- niobium-doped β-Ga2O3 (C2/m) at a doping level of 9.5×10²⁰ cm⁻³ (2.5% of the gallium sites), periodically repeated neutral dopants, site with 6 O neighbors and point symmetry m, r2SCAN lattice constants of the pristine host, no SOC: r²SCAN (remark: the same calculation in HSE06 missed its lab check; dopant states pin the Fermi level, so the carrier count is an estimate) Burstein–Moss shift ΔE_BM (undoped host, rigid bands, same electron concentration) 0.759 eV, electron optical mass (pristine host, rigid-band model, same carrier concentration) 0.375 m0, unscreened plasma frequency ħω_p (rigid-band model of the undoped host, same electron density) 1.39 eV
- P-doped SnO2 (P42/mnm, 4.17% of Sn sites substituted, 1.1×10²¹ cm⁻³), periodic dopants in the neutral charge state, lattice vectors of the r2SCAN-relaxed undoped host, spin-orbit effects omitted: LAK on r2SCAN geometries (remark: the same calculation in HSE06 missed its lab check) Burstein–Moss shift ΔE_BM (undoped host, rigid bands, same electron concentration) 1.445 eV, electron optical mass (pristine host, rigid-band model, same carrier concentration) 0.408 m0, unscreened plasma frequency ħω_p (rigid-band model of the undoped host, same electron density) 1.97 eV
- InP (F-43m) with Mg replacing 3.7% of the In atoms (7.3×10²⁰ cm⁻³), ordered neutral dopants, r2SCAN+rVV10 lattice parameters of the pristine host, spin-orbit coupling neglected: HSE06 on r2SCAN geometries (remark: this method missed its lab check) Burstein–Moss shift ΔE_BM (undoped host, rigid bands, same hole concentration) 0.382 eV, m_opt (pristine host, rigid-band model, equal hole density) 0.500 m0, unscreened plasma energy E_p for an equal density of holes in the frozen band structure of the undoped crystal 1.42 eV
- GaAs (F-43m) with Se on 3.7% of the As sites (8.1×10²⁰ cm⁻³), periodic array of neutral dopants, at the undoped r2SCAN lattice, no spin-orbit coupling: r²SCAN (remark: the same calculation in HSE06 missed its lab check) Burstein–Moss shift ΔE_BM (undoped host, rigid bands, same electron concentration) 0.826 eV, electron optical mass (pristine host, rigid-band model, same carrier concentration) 0.204 m0, unscreened plasma frequency ħω_p (rigid-band model of the undoped host, same electron density) 2.34 eV
- Ge (Fd-3m) with Ga on 1.85% of the Ge sites (8.1×10²⁰ cm⁻³), periodic array of neutral dopants, at the undoped r2SCAN lattice, no spin-orbit coupling, conduction band edge taken at L: HSE06 on r2SCAN geometries (remark: this method missed its lab check) Burstein–Moss shift ΔE_BM (undoped host, rigid bands, same hole concentration) 0.669 eV, m_opt (pristine host, rigid-band model, equal hole density) 0.296 m0, unscreened plasma energy E_p for an equal density of holes in the frozen band structure of the undoped crystal 1.94 eV
- H-doped SnO2 (P42/mnm, 2.08% of O sites substituted, 1.1×10²¹ cm⁻³), periodic dopants in the neutral charge state, lattice vectors of the r2SCAN-relaxed undoped host, spin-orbit effects omitted: r²SCAN (remark: the same calculation in HSE06 missed its lab check) Burstein–Moss shift ΔE_BM (undoped host, rigid bands, same electron concentration) 1.486 eV, electron optical mass (pristine host, rigid-band model, same carrier concentration) 0.405 m0, unscreened plasma frequency ħω_p (rigid-band model of the undoped host, same electron density) 1.98 eV
- tin-doped P6₃mc GaN with 2.08% substitution on the gallium sublattice (9.2×10²⁰ dopant atoms/cm³), periodic dopants in the neutral charge state, lattice vectors of the r2SCAN-relaxed undoped host, spin-orbit effects omitted: HSE06 on r2SCAN geometries (remark: this method missed its lab check) Burstein–Moss shift ΔE_BM (undoped host, rigid bands, same electron concentration) 1.324 eV, electron optical mass (pristine host, rigid-band model, same carrier concentration) 0.406 m0, unscreened plasma frequency ħω_p (rigid-band model of the undoped host, same electron density) 1.76 eV
- Fd-3m Ge_(1−x)As_x with x = 1.85% (8.1×10²⁰ substitutional As atoms per cm³), neutral dopants on a regular lattice, r2SCAN cell of the dopant-free crystal, SOC off, L valley used for the CBM: LAK on r2SCAN geometries (remark: the same calculation in HSE06 missed its lab check; the sampled k-points may miss some valleys) blue shift of the absorption edge of the undoped host at the same electron concentration in jellium 0.386 eV, m*_opt (undoped host + jellium, same electron concentration) 0.188 m0, unscreened plasma energy E_p of the undoped host with an equal conduction-electron density on a uniform positive background 2.44 eV
- InAs (F-43m) with S replacing 3.7% of the As atoms (6.6×10²⁰ cm⁻³), ordered neutral dopants, r2SCAN+rVV10 lattice parameters of the pristine host, spin-orbit coupling neglected: TASK on r2SCAN geometries (remark: the same calculation in HSE06 missed its lab check; the sampled k-points may miss some valleys) blue shift of the absorption edge of the undoped host at the same electron concentration in jellium 1.383 eV, m*_opt (undoped host + jellium, same electron concentration) 0.263 m0, unscreened plasma energy E_p of the undoped host with an equal conduction-electron density on a uniform positive background 1.86 eV
- GaAs (F-43m) with Be replacing 3.7% of the Ga atoms (8.1×10²⁰ cm⁻³), periodic dopants in the neutral charge state, lattice vectors of the r2SCAN-relaxed undoped host, spin-orbit effects omitted: LAK on r2SCAN geometries (remark: the same calculation in HSE06 missed its lab check) blue shift of the absorption edge 0.460 eV, optical effective mass of the valence-band holes 0.437 m0, bare plasma energy 1.60 eV
- GaAs (F-43m) with Se replacing 3.12% of the As atoms (6.9×10²⁰ cm⁻³), periodic dopants in the neutral charge state, lattice vectors of the r2SCAN-relaxed undoped host, spin-orbit effects omitted: r²SCAN (remark: the same calculation in HSE06 missed its lab check; the sampled k-points may miss some valleys) blue shift of the absorption edge of the undoped host at the same electron concentration in jellium 0.791 eV, m*_opt (undoped host + jellium, same electron concentration) 0.198 m0, unscreened plasma energy E_p of the undoped host with an equal conduction-electron density on a uniform positive background 2.19 eV
- β-Ga2O3 (C2/m) with substitutional Ge_Ga at a concentration of 1.6×10²¹ cm⁻³ (4.17% of Ga sites), periodically repeated neutral dopants, site with 4 O neighbors and point symmetry m, r2SCAN lattice constants of the pristine host, no SOC: r²SCAN (remark: the same calculation in HSE06 missed its lab check; another form is close in energy, and other methods may prefer it) Burstein–Moss shift ΔE_BM (undoped host, rigid bands, same electron concentration) 1.370 eV, electron optical mass (pristine host, rigid-band model, same carrier concentration) 0.485 m0, unscreened plasma frequency ħω_p (rigid-band model of the undoped host, same electron density) 2.12 eV
- InAs (F-43m) with Cd replacing 3.7% of the In atoms (6.6×10²⁰ cm⁻³), ordered neutral dopants, r2SCAN+rVV10 lattice parameters of the pristine host, spin-orbit coupling neglected: HSE06 on r2SCAN geometries (remark: this method missed its lab check) Burstein–Moss shift ΔE_BM (undoped host, rigid bands, same hole concentration) 0.414 eV, m_opt (pristine host, rigid-band model, equal hole density) 0.457 m0, unscreened plasma energy E_p for an equal density of holes in the frozen band structure of the undoped crystal 1.41 eV
- ZnO (P63mc) with In on 6.25% of the Zn sites (2.6×10²¹ cm⁻³), periodic array of neutral dopants, at the undoped r2SCAN lattice, no spin-orbit coupling: TASK on r2SCAN geometries (remark: the same calculation in HSE06 missed its lab check) Burstein–Moss shift ΔE_BM (undoped host, rigid bands, same electron concentration) 1.948 eV, electron optical mass (pristine host, rigid-band model, same carrier concentration) 0.559 m0, unscreened plasma frequency ħω_p (rigid-band model of the undoped host, same electron density) 2.55 eV
- InAs (F-43m) with Mg on 3.7% of the In sites (6.6×10²⁰ cm⁻³), periodic array of neutral dopants, at the undoped r2SCAN+rVV10 lattice, no spin-orbit coupling: LAK on r2SCAN geometries (remark: the same calculation in HSE06 missed its lab check) Burstein–Moss shift ΔE_BM (undoped host, rigid bands, same hole concentration) 0.382 eV, m_opt (pristine host, rigid-band model, equal hole density) 0.494 m0, unscreened plasma energy E_p for an equal density of holes in the frozen band structure of the undoped crystal 1.35 eV
- InAs (F-43m) with Ge replacing 3.7% of the As atoms (6.6×10²⁰ cm⁻³), ordered neutral dopants, r2SCAN+rVV10 lattice parameters of the pristine host, spin-orbit coupling neglected: r²SCAN (remark: the same calculation in HSE06 missed its lab check) blue shift of the absorption edge 0.366 eV, optical effective mass of the valence-band holes 0.479 m0, bare plasma energy 1.38 eV
- Fd-3m Ge_(1−x)In_x with x = 1.56% (6.8×10²⁰ substitutional In atoms per cm³), neutral dopants on a regular lattice, r2SCAN cell of the dopant-free crystal, SOC off, L valley used for the CBM: HSE06 on r2SCAN geometries (remark: this method missed its lab check) absorption-edge upshift ΔE (undoped host + jellium, same hole concentration p) 0.588 eV, conductivity effective mass of the undoped host with an equal hole concentration in jellium 0.289 m0, unscreened plasmon energy of the undoped host at matched hole density in a homogeneous neutralizing background 1.80 eV
- InAs (F-43m) with Sn replacing 1.56% of the In atoms (2.8×10²⁰ cm⁻³), ordered neutral dopants, r2SCAN+rVV10 lattice parameters of the pristine host, spin-orbit coupling neglected: TASK on r2SCAN geometries (remark: the same calculation in HSE06 missed its lab check; the sampled k-points may miss some valleys) blue shift of the absorption edge of the undoped host at the same electron concentration in jellium 1.221 eV, m*_opt (undoped host + jellium, same electron concentration) 0.255 m0, unscreened plasma energy E_p of the undoped host with an equal conduction-electron density on a uniform positive background 1.23 eV
- P63mc phase of ZnO incorporating 2.6×10²¹ B atoms per cm³ in place of 6.25% of its Zn atoms, periodic dopants in the neutral charge state, lattice vectors of the r2SCAN-relaxed undoped host, spin-orbit effects omitted: LAK on r2SCAN geometries (remark: the same calculation in HSE06 missed its lab check) Burstein–Moss shift ΔE_BM (undoped host, rigid bands, same electron concentration) 1.965 eV, electron optical mass (pristine host, rigid-band model, same carrier concentration) 0.579 m0, unscreened plasma frequency ħω_p (rigid-band model of the undoped host, same electron density) 2.51 eV
- InP (F-43m) with Cd replacing 1.56% of the In atoms (3.1×10²⁰ cm⁻³), ordered neutral dopants, r2SCAN+rVV10 lattice parameters of the pristine host, spin-orbit coupling neglected: LAK on r2SCAN geometries (remark: the same calculation in HSE06 missed its lab check) blue shift of the absorption edge 0.175 eV, optical effective mass of the valence-band holes 0.565 m0, bare plasma energy 0.865 eV
- InAs (F-43m) with Cd replacing 3.12% of the In atoms (5.6×10²⁰ cm⁻³), ordered neutral dopants, r2SCAN+rVV10 lattice parameters of the pristine host, spin-orbit coupling neglected: TASK on r2SCAN geometries (remark: the same calculation in HSE06 missed its lab check) Burstein–Moss shift ΔE_BM (undoped host, rigid bands, same hole concentration) 0.365 eV, m_opt (pristine host, rigid-band model, equal hole density) 0.460 m0, unscreened plasma energy E_p for an equal density of holes in the frozen band structure of the undoped crystal 1.29 eV
- InP (F-43m) with C replacing 3.12% of the P atoms (6.1×10²⁰ cm⁻³), ordered neutral dopants, r2SCAN+rVV10 lattice parameters of the pristine host, spin-orbit coupling neglected: HSE06 on r2SCAN geometries (remark: this method missed its lab check) blue shift of the absorption edge 0.209 eV, optical effective mass of the valence-band holes 0.504 m0, bare plasma energy 1.30 eV
- Fd-3m Ge_(1−x)Al_x with x = 1.85% (8.1×10²⁰ substitutional Al atoms per cm³), neutral dopants on a regular lattice, r2SCAN cell of the dopant-free crystal, SOC off, L valley used for the CBM: TASK on r2SCAN geometries (remark: the same calculation in HSE06 missed its lab check) Burstein–Moss shift ΔE_BM (undoped host, rigid bands, same hole concentration) 0.735 eV, m_opt (pristine host, rigid-band model, equal hole density) 0.274 m0, unscreened plasma energy E_p for an equal density of holes in the frozen band structure of the undoped crystal 2.02 eV
- Ge (Fd-3m) with P on 1.56% of the Ge sites (6.8×10²⁰ cm⁻³), periodic array of neutral dopants, at the undoped r2SCAN lattice, no spin-orbit coupling, conduction band edge taken at L: LAK on r2SCAN geometries (remark: the same calculation in HSE06 missed its lab check; the sampled k-points may miss some valleys) blue shift of the absorption edge of the undoped host at the same electron concentration in jellium 0.363 eV, m*_opt (undoped host + jellium, same electron concentration) 0.180 m0, unscreened plasma energy E_p of the undoped host with an equal conduction-electron density on a uniform positive background 2.29 eV
- InGaZnO4 (R3m) with Ti on 6.25% of the Zn sites (7.7×10²⁰ cm⁻³), crystal with Ga and Zn in separate layers, periodic array of neutral dopants, at the undoped r2SCAN lattice, no spin-orbit coupling: r²SCAN (remark: the same calculation in HSE06 missed its lab check) Burstein–Moss shift ΔE_BM (undoped host, rigid bands, same electron concentration) 1.439 eV, electron optical mass (pristine host, rigid-band model, same carrier concentration) 0.498 m0, unscreened plasma frequency ħω_p (rigid-band model of the undoped host, same electron density) 2.06 eV
- β-Ga2O3 (C2/m) with Cl on 1.11% of the O sites (6.3×10²⁰ cm⁻³), periodic array of neutral dopants, site beside 3 Ga (1 of them tetrahedral), at the undoped r2SCAN lattice, no spin-orbit coupling: r²SCAN (remark: the same calculation in HSE06 missed its lab check) Burstein–Moss shift ΔE_BM (undoped host, rigid bands, same electron concentration) 0.845 eV, electron optical mass (pristine host, rigid-band model, same carrier concentration) 0.390 m0, unscreened plasma frequency ħω_p (rigid-band model of the undoped host, same electron density) 1.50 eV
- GaAs (F-43m) with Zn replacing 3.12% of the Ga atoms (6.9×10²⁰ cm⁻³), periodic dopants in the neutral charge state, lattice vectors of the r2SCAN-relaxed undoped host, spin-orbit effects omitted: TASK on r2SCAN geometries (remark: the same calculation in HSE06 missed its lab check) Burstein–Moss shift ΔE_BM (undoped host, rigid bands, same hole concentration) 0.421 eV, m_opt (pristine host, rigid-band model, equal hole density) 0.400 m0, unscreened plasma energy E_p for an equal density of holes in the frozen band structure of the undoped crystal 1.54 eV
- Fd-3m Ge_(1−x)In_x with x = 0.463% (2.0×10²⁰ substitutional In atoms per cm³), neutral dopants on a regular lattice, r2SCAN cell of the dopant-free crystal, SOC off, L valley used for the CBM: TASK on r2SCAN geometries (remark: the same calculation in HSE06 missed its lab check) blue shift of the absorption edge 0.297 eV, optical effective mass of the valence-band holes 0.243 m0, bare plasma energy 1.07 eV
- SnO2 (P42/mnm) at a substitutional Ta doping level of 8.6×10²⁰/cm³ (3.12% of Sn positions), periodic dopants in the neutral charge state, lattice vectors of the r2SCAN-relaxed undoped host, spin-orbit effects omitted: LAK on r2SCAN geometries (remark: the same calculation in HSE06 missed its lab check) Burstein–Moss shift ΔE_BM (undoped host, rigid bands, same electron concentration) 1.238 eV, electron optical mass (pristine host, rigid-band model, same carrier concentration) 0.381 m0, unscreened plasma frequency ħω_p (rigid-band model of the undoped host, same electron density) 1.77 eV
- β-Ga2O3 (C2/m) with substitutional Si_Ga at a concentration of 1.6×10²¹ cm⁻³ (4.17% of Ga sites), periodically repeated neutral dopants, site with 4 O neighbors and point symmetry m, r2SCAN lattice constants of the pristine host, no SOC: LAK on r2SCAN geometries (remark: the same calculation in HSE06 missed its lab check) Burstein–Moss shift ΔE_BM (undoped host, rigid bands, same electron concentration) 1.350 eV, electron optical mass (pristine host, rigid-band model, same carrier concentration) 0.483 m0, unscreened plasma frequency ħω_p (rigid-band model of the undoped host, same electron density) 2.13 eV
- InAs (F-43m) with Se replacing 3.12% of the As atoms (5.6×10²⁰ cm⁻³), ordered neutral dopants, r2SCAN+rVV10 lattice parameters of the pristine host, spin-orbit coupling neglected: r²SCAN (remark: the same calculation in HSE06 missed its lab check; the sampled k-points may miss some valleys) blue shift of the absorption edge of the undoped host at the same electron concentration in jellium 1.417 eV, m*_opt (undoped host + jellium, same electron concentration) 0.237 m0, unscreened plasma energy E_p of the undoped host with an equal conduction-electron density on a uniform positive background 1.80 eV
- InAs (F-43m) with Ge replacing 3.7% of the In atoms (6.6×10²⁰ cm⁻³), ordered neutral dopants, r2SCAN+rVV10 lattice parameters of the pristine host, spin-orbit coupling neglected: r²SCAN (remark: the same calculation in HSE06 missed its lab check) Burstein–Moss shift ΔE_BM (undoped host, rigid bands, same electron concentration) 1.449 eV, electron optical mass (pristine host, rigid-band model, same carrier concentration) 0.239 m0, unscreened plasma frequency ħω_p (rigid-band model of the undoped host, same electron density) 1.95 eV